When a Ga atom (with a share of the trapped electrons; neighbours O at 1.84, 1.85 and 1.89 Å; nearest metal Ga at 2.87 Å; 1.67 Å from the defect) at an O vacancy (charge 0; the missing O was bonded to 2 Ga and 1 Zn; nearest metals Ga at 1.6 Å, Ga at 1.7 Å, Zn at 1.8 Å, Ga at 3.7 Å and Zn at 3.9 Å) in a-In–Ga–Zn–O with cation ratio In:Ga:Zn = 1:3:2 is calculated with HSE06 ΔSCF on r²SCAN geometries (remark: not checked against measurements; a learned potential made the glass), the core-level Ga 2p binding-energy shift (relative to its element's mean in the defect-free film) is -0.31 eV.
When a Ga atom (neighbours O at 1.81, 1.82, 1.84 and 1.90 Å; nearest metal Ga at 3.08 Å) in amorphous InGaZnO4 of low density (4.75 g/cm³) (defect-free, quenched sample 8) is calculated with LAK ΔSCF on r²SCAN geometries (remark: not checked against measurements; a learned potential made the glass), the core-level Ga 2p binding-energy shift (relative to its element's mean in the defect-free film) is -0.43 eV.
We ran PBEsol ΔSCF on r²SCAN geometries on the Sb_Si–Ga_Si center in zinc blende GeSi (an ordered alloy, charge 0, atom: Ga with 4 Ge at 2.41 to 2.42 Å, part of the defect) (remark: such values missed their lab check, which had only other elements; one k-point can split like atoms by about 0.3 eV) and found that its core-level Ga 2p binding-energy shift (relative to Ga on Si's site at charge -1) is 0.28 eV.
When a Ga atom (with a share of the trapped electrons; neighbours O at 1.84, 1.86 and 1.90 Å; nearest metal Zn at 2.55 Å; 1.73 Å from the defect) at an O vacancy (charge 0; the missing O was bonded to 1 In, 1 Ga and 2 Zn; nearest metals Ga at 1.7 Å, Zn at 1.7 Å, In at 1.8 Å, Zn at 2.3 Å and In at 3.4 Å) in a-In–Ga–Zn–O with cation ratio In:Ga:Zn = 1:1:2 is calculated with r²SCAN ΔSCF (remark: not checked against measurements; a learned potential made the glass), the core-level Ga 2p binding-energy shift (relative to its element's mean in the defect-free film) is -0.59 eV.
We ran HSE06 ΔSCF on r²SCAN geometries on C on O's site next to interstitial H in β-Ga2O3 (C2/m) (charge +1, on the O site with 3 Ga at 1.84 to 1.94 Å, atom: Ga with 5 O at 1.95 to 2.23 Å and 1 C at 1.98 Å, 2.0 Å from the defect) (remark: such values missed their lab check, which had only other elements) and found that its core-level Ga 2p binding-energy shift (relative to the same site in the perfect crystal) is -0.20 eV and its core-level Ga 2p binding-energy shift (relative to the mean over Ga's sites in the perfect crystal) is -0.24 eV.
We ran r²SCAN ΔSCF on a Ga atom (with a share of the trapped electrons; neighbours O at 1.86, 1.93 and 1.95 Å; nearest metal In at 2.69 Å; 2.95 Å from the defect) at interstitial H (charge -1; as a hydroxyl; nearest metals In at 2.4 Å, In at 2.5 Å, In at 2.9 Å, Ga at 2.9 Å and Ga at 3.3 Å) in a-In–Ga–Zn–O with cation ratio In:Ga:Zn = 3:1:1 (remark: not checked against measurements; a learned potential made the glass; metals trap two of the electrons, and in HSE06 such forms are almost never as stable as charge +1; without the cell's charged background, about 0.2 eV higher per unit of positive charge) and found that its core-level Ga 2p binding-energy shift (relative to its element's mean in the defect-free film) is -0.22 eV.
We ran LAK ΔSCF on r²SCAN geometries on a Ga atom (with a share of the trapped electrons; neighbours O at 1.83, 1.92 and 2.01 Å; nearest metal Ga at 2.55 Å; 2.94 Å from the defect) at interstitial H (charge -1; as a hydroxyl; nearest metals Ga at 2.5 Å, Ga at 2.6 Å, Ga at 2.9 Å, Ga at 3.0 Å and Zn at 3.2 Å) in a-In–Ga–Zn–O with cation ratio In:Ga:Zn = 1:2:1 (remark: not checked against measurements; a learned potential made the glass; metals trap two of the electrons, and in HSE06 such forms are almost never as stable as charge +1; without the cell's charged background, about 0.2 eV higher per unit of positive charge) and found that its core-level Ga 2p binding-energy shift (relative to its element's mean in the defect-free film) is -0.48 eV.
We ran LAK ΔSCF on r²SCAN geometries on a Ga atom (with a share of the trapped electrons; neighbours O at 1.82, 1.85 and 1.91 Å; nearest metal Zn at 2.59 Å; 1.65 Å from the defect) at an O vacancy (charge 0; the missing O was bonded to 2 Ga and 2 Zn; nearest metals Ga at 1.4 Å, Ga at 1.6 Å, Zn at 2.1 Å, Zn at 2.5 Å and Zn at 3.3 Å) in amorphous In-Ga-Zn oxide (In:Ga:Zn = 1:3:6) (remark: not checked against measurements; a learned potential made the glass) and found that its core-level Ga 2p binding-energy shift (relative to its element's mean in the defect-free film) is -0.55 eV.
When a Ga atom (bonded to 1 H at 1.83 Å and 4 N at 1.98 to 2.03 Å; bonded to the added H; 6.1 Å into the Al0.25Ga0.75N from the interface at the N face (000-1) of GaN) at interstitial H (charge -1; 5.4 Å into the Al0.25Ga0.75N from the interface at the N face (000-1) of GaN) in a stack of Al0.25Ga0.75N grown pseudomorphically on GaN(0001) is calculated with PBEsol ΔSCF on HSE06 geometries (remark: atoms' shifts narrowly missed their lab check; one small model of the interface; the alloy is an ordered stand-in; includes this model's interface dipole), the core-level Ga 2p binding-energy shift (relative to the mean line inside the GaN without the defect) is -0.59 eV, the initial-state part of the Ga 2p shift (relative to the mean line inside the GaN without the defect) is -0.60 eV and the final-state (screening) part of the Ga 2p shift (relative to the mean line inside the GaN without the defect) is 0.01 eV.
When a Ga atom (neighbours O at 1.87, 1.91, 1.98, 1.99 and 2.02 Å; nearest metal Ga at 3.03 Å) in amorphous In-Ga oxide (In:Ga = 3:1) (defect-free, quenched sample 1) is calculated with LAK ΔSCF on r²SCAN geometries (remark: not checked against measurements; a learned potential made the glass), the core-level Ga 2p binding-energy shift (relative to its element's mean in the defect-free film) is -0.19 eV.
We ran r²SCAN ΔSCF on a Ga atom (with a share of the trapped electrons; neighbours O at 1.86, 1.88 and 1.90 Å; nearest metal Ga at 2.52 Å; 1.61 Å from the defect) at an O vacancy (charge 0; the missing O was bonded to 3 Ga; nearest metals Ga at 1.6 Å, Ga at 1.7 Å, Ga at 2.4 Å, Ga at 2.8 Å and Ga at 3.2 Å) in a-In–Ga–Zn–O with cation ratio In:Ga:Zn = 1:4:1 (remark: not checked against measurements; a learned potential made the glass) and found that its core-level Ga 2p binding-energy shift (relative to its element's mean in the defect-free film) is -0.13 eV.
We ran LAK ΔSCF on r²SCAN geometries on a Ga atom (with a share of the trapped electrons; neighbours O at 1.85, 1.89 and 1.90 Å; nearest metal In at 2.67 Å; 5.32 Å from the defect) at interstitial H (charge -1; as a hydroxyl; nearest metals Ga at 2.4 Å, In at 2.4 Å, In at 2.7 Å, Ga at 2.9 Å and In at 2.9 Å) in a-In–Ga–Zn–O with cation ratio In:Ga:Zn = 5:1:3 (remark: not checked against measurements; a learned potential made the glass; the structure isn't a minimum in HSE06; metals trap two of the electrons, and in HSE06 such forms are almost never as stable as charge +1; includes a lasting rearrangement of the glass; without the cell's charged background, about 0.2 eV higher per unit of positive charge) and found that its core-level Ga 2p binding-energy shift (relative to its element's mean in the defect-free film) is -0.41 eV.
When the V_N–As_N center in wurtzite gallium nitride (P6_3mc) (charge +3, atom: Ga with 2 N at 1.86 Å and 1 As at 2.24 Å, 2.2 Å from the defect) is calculated with PBEsol ΔSCF on r²SCAN geometries (remark: such values missed their lab check, which had only other elements), the core-level Ga 2p binding-energy shift (relative to the perfect crystal) is 1.63 eV.
When a Ga atom (neighbours O at 1.82, 1.90 and 1.91 Å; H at 1.58 Å; nearest metal Ga at 3.23 Å; 1.58 Å from the defect) at an O vacancy holding two H (charge 0; as two H on metals; the missing O was bonded to 3 Ga; nearest metals Ga at 1.9 Å, Ga at 2.0 Å, Ga at 2.4 Å, Ga at 3.3 Å and Ga at 3.4 Å) in amorphous gallium zinc oxide with an atomic Ga:Zn ratio of 2:1 is calculated with HSE06 ΔSCF on r²SCAN geometries (remark: not checked against measurements; a learned potential made the glass), the core-level Ga 2p binding-energy shift (relative to its element's mean in the defect-free film) is 0.37 eV.
We ran HSE06 ΔSCF on r²SCAN geometries on W_i in zinc blende gallium arsenide (charge 0, atom: Ga with 4 As at 2.41 to 2.50 Å and 1 W at 2.56 Å, 2.6 Å from the defect) (remark: such values missed their lab check, which had only other elements; one k-point can split like atoms by about 0.3 eV) and found that its core-level Ga 2p binding-energy shift (relative to the perfect crystal) is -0.19 eV.
We ran PBEsol ΔSCF on HSE06 geometries on the mean line of the regular Ga atoms inside the Al0.25Ga0.75As in a stack of Al0.25Ga0.75As grown pseudomorphically on GaAs(001) (remark: one small model of the interface; the alloy is an ordered stand-in; includes this model's interface dipole) and found that its core-level Ga 2p binding-energy shift (relative to the mean line inside the GaAs) is 0.04 eV.
We ran PBEsol ΔSCF on r²SCAN geometries on the Ga_Si–C_Si center in α-quartz silica (P3_221) (charge -1, atom: Ga with 4 O at 1.81 to 1.85 Å, part of the defect) (remark: such values missed their lab check, which had only other elements) and found that its core-level Ga 2p binding-energy shift (relative to Ga on Si's site at charge -1) is 0.31 eV.
We ran HSE06 ΔSCF on a Ga atom (bonded to 4 O at 1.88 to 2.13 Å and 1 N at 1.95 Å; bonded to the added N; 1.1 Å into the amorphous InGaZnO4 from the interface) at an O vacancy with added N (charge 0; spin moment 1 μB; 0.6 Å into the amorphous InGaZnO4 from the interface) in a stack of bilayer of a-Al2O3 on top of a-InGaZnO4 (remark: atoms' shifts narrowly missed their lab check; one small model of the interface; the mean of any spin-split line) and found that its core-level Ga 2p binding-energy shift (relative to the same atom without the defect) is -0.27 eV.
We ran HSE06 ΔSCF on r²SCAN geometries on a Ga atom (neighbours O at 1.83, 1.84 and 1.90 Å; H at 1.64 Å; nearest metal Zn at 2.84 Å; 1.64 Å from the defect) at an O vacancy holding two H (charge +2; as one H on metal and a hydroxyl; the missing O was bonded to 2 Ga and 1 Zn; nearest metals Ga at 1.8 Å, Ga at 1.9 Å, Zn at 2.1 Å, Ga at 2.5 Å and Ga at 3.7 Å) in a-In–Ga–Zn–O with cation ratio In:Ga:Zn = 2:1:1 (remark: not checked against measurements; a learned potential made the glass; without the cell's charged background, about 0.2 eV higher per unit of positive charge) and found that its core-level Ga 2p binding-energy shift (relative to its element's mean in the defect-free film) is 0.38 eV.
When a Ga atom (neighbours O at 1.84, 1.85, 1.86 and 1.89 Å; nearest metal Ga at 2.97 Å; 2.32 Å from the defect) at interstitial H (charge +1; as a hydroxyl; nearest metals Ga at 2.3 Å, Zn at 2.6 Å, Ga at 2.9 Å, In at 3.1 Å and Ga at 3.2 Å) in amorphous In-Ga-Zn oxide (In:Ga:Zn = 2:2:1) is calculated with LAK ΔSCF on r²SCAN geometries (remark: not checked against measurements; a learned potential made the glass; includes a lasting rearrangement of the glass; without the cell's charged background, about 0.2 eV higher per unit of positive charge), the core-level Ga 2p binding-energy shift (relative to its element's mean in the defect-free film) is 0.43 eV.
When a Ga atom (bonded to 6 O at 1.91 to 2.23 Å; 3.9 Å into the β-Ga2O3 from the interface) in a stack of a-SiO2/(001) β-Ga2O3 heterostructure is calculated with r²SCAN ΔSCF on HSE06 geometries (remark: atoms' shifts narrowly missed their lab check; one small model of the interface), the core-level Ga 2p binding-energy shift (relative to the mean line inside the β-Ga2O3) is -0.04 eV.
When a Ga atom (neighbours O at 1.83, 1.85, 1.86 and 1.92 Å; nearest metal Zn at 2.79 Å; 2.92 Å from the defect) at interstitial H (charge +1; as a hydroxyl; nearest metals In at 2.5 Å, In at 2.7 Å, In at 2.7 Å, In at 2.9 Å and Ga at 2.9 Å) in a-In–Ga–Zn–O with cation ratio In:Ga:Zn = 3:2:1 is calculated with r²SCAN ΔSCF (remark: not checked against measurements; a learned potential made the glass; without the cell's charged background, about 0.2 eV higher per unit of positive charge), the core-level Ga 2p binding-energy shift (relative to its element's mean in the defect-free film) is 0.16 eV.
When a Ga atom (with a share of the trapped electrons; neighbours O at 1.85, 1.88 and 1.91 Å; nearest metal Ga at 2.48 Å; 3.45 Å from the defect) at interstitial H (charge -1; as a hydroxyl; nearest metals Ga at 2.6 Å, Zn at 2.7 Å, Ga at 3.1 Å, Ga at 3.2 Å and Ga at 3.3 Å) in amorphous gallium zinc oxide with an atomic Ga:Zn ratio of 5:1 is calculated with LAK ΔSCF on r²SCAN geometries (remark: not checked against measurements; a learned potential made the glass; metals trap two of the electrons, and in HSE06 such forms are almost never as stable as charge +1; includes a lasting rearrangement of the glass; without the cell's charged background, about 0.2 eV higher per unit of positive charge), the core-level Ga 2p binding-energy shift (relative to its element's mean in the defect-free film) is -0.55 eV.
When a Ga atom (with a share of the trapped electrons; neighbours O at 1.92, 1.96, 2.03 and 2.18 Å; nearest metal Ga at 2.48 Å; 4.47 Å from the defect) at interstitial H (charge -1; as a hydroxyl; nearest metals Ga at 2.4 Å, Ga at 2.4 Å, In at 2.5 Å, In at 2.6 Å and Ga at 3.0 Å) in amorphous indium gallium oxide with an atomic In:Ga ratio of 1:5 is calculated with LAK ΔSCF on r²SCAN geometries (remark: not checked against measurements; a learned potential made the glass; metals trap two of the electrons, and in HSE06 such forms are almost never as stable as charge +1; without the cell's charged background, about 0.2 eV higher per unit of positive charge), the core-level Ga 2p binding-energy shift (relative to its element's mean in the defect-free film) is -0.31 eV.
When the nearest metal to an H on metal at interstitial H (charge -1) in amorphous In-Ga-Zn oxide (In:Ga:Zn = 2:3:1) is calculated with LAK ΔSCF on r²SCAN geometries (remark: not checked against measurements; a learned potential made the glass; without the cell's charged background, about 0.2 eV higher per unit of positive charge; most sites include a lasting rearrangement of the glass; most sites probably have a lower form), the core-level Ga 2p binding-energy shift (relative to its element's mean in the defect-free film, mean over 4 sites where that is Ga) is -0.28 eV, the core-level Ga 2p binding-energy shift (relative to its element's mean in the defect-free film, lowest of 4 sites where that is Ga) is -0.44 eV and the core-level Ga 2p binding-energy shift (relative to its element's mean in the defect-free film, highest of 4 sites where that is Ga) is -0.11 eV.
We ran r²SCAN ΔSCF on a Ga atom (with a share of the trapped electrons; neighbours O at 1.89, 1.90 and 1.95 Å; nearest metal In at 2.62 Å; 3.42 Å from the defect) at interstitial H (charge -1; as a hydroxyl; nearest metals Ga at 2.3 Å, Ga at 2.6 Å, Ga at 2.7 Å, In at 2.8 Å and Ga at 3.1 Å) in amorphous indium gallium oxide with an atomic In:Ga ratio of 1:2 (remark: not checked against measurements; a learned potential made the glass; metals trap two of the electrons, and in HSE06 such forms are almost never as stable as charge +1; includes a lasting rearrangement of the glass; without the cell's charged background, about 0.2 eV higher per unit of positive charge) and found that its core-level Ga 2p binding-energy shift (relative to its element's mean in the defect-free film) is -0.61 eV.
We ran PBEsol ΔSCF on HSE06 geometries on a Ga atom (bonded to 4 O at 1.81 to 1.88 Å; 0.7 Å into the amorphous InGaZnO4 from the interface) in a stack of bilayer of a-SiO2 on top of a-InGaZnO4 (remark: atoms' shifts narrowly missed their lab check; one small model of the interface) and found that its core-level Ga 2p binding-energy shift (relative to the mean line inside the amorphous InGaZnO4) is 0.89 eV, its initial-state part of the Ga 2p shift (relative to the mean line inside the amorphous InGaZnO4) is 0.65 eV and its final-state (screening) part of the Ga 2p shift (relative to the mean line inside the amorphous InGaZnO4) is 0.24 eV.
When Y_Ga in CuAu-I ordered As2GaIn (P-4m2) (In and Ga in alternate (001) planes (the real alloy is mostly random), charge 0, atom: Ga with 4 As at 2.43 to 2.49 Å, 4.3 Å from the defect) is calculated with PBEsol ΔSCF on r²SCAN geometries (remark: such values missed their lab check, which had only other elements; one k-point can split like atoms by about 0.3 eV), the core-level Ga 2p binding-energy shift (relative to the perfect crystal) is -0.03 eV.